Computed values

CdSn2O3 (C2/m), (100) surface, 9.1 Å film
functional: r2SCAN meta-GGA
IP: 4.57 eV